DFT results

AgBS2 (I-42d), (001) biaxial strain, ε = -2%; r²SCAN; ε_zz (z normal to the (001) plane) 2.979 %
MgCd4Te5 (I-4m2), (001) biaxial strain, ε = -3%; HSE06; ε_zz (z normal to the (001) plane) 3.823 %